Compound; Space group; Case; Method; Mean atomic volume [Å³/atom]
HfVO₄; P2₁, no. 4; +2% biaxial strain parallel to (010); PET-OMat-S (machine-learned potential); 11.7